DFT results

Crystal & System & Theory & Remark & Lower limit of log_10[R$_{uptake}$(W(110))/R$_{uptake}$(SiO$_{2}$)] at 150 °C & Lower limit of log_10[R$_{uptake}$(W(110))/R$_{uptake}$(SiO$_{2}$)] at 250 °C & Lower limit of log_10[R$_{uptake}$(W(110))/R$_{uptake}$(SiO$_{2}$)] at 350 °C & Upper limit of the common logarithm of the uptake rate on W(110) divided by that on SiO$_{2}$, 150 °C & Upper limit of the common logarithm of the uptake rate on W(110) divided by that on SiO$_{2}$, 250 °C & Upper limit of the common logarithm of the uptake rate on W(110) divided by that on SiO$_{2}$, 350 °C \\
\hline
clean W(110) compared with amorphous SiO$_{2}$ with an OH density of 4.1 nm⁻² & initial uptake of HfCl4 after the inhibitor benzenethiol (100 Pa; a full layer wherever it stays), partial pressure of the precursor: 10 Pa & transition-state theory on rev-vdW-DF2//r2SCAN+rVV10 (no better than guessing on published processes) & this method missed its lab check on sticking probabilities; first steps on ideal surfaces, not a film's selectivity; one patch of a glass that a learned potential made; the limits are for a further step that takes 1 s or no time; the slab has a lower form; this approach missed its lab check on selectivity; uptake on W(110) may be too high & -6.9 & -8.6 & -9.4 & 0.1 & 0.4 & 1.0 \\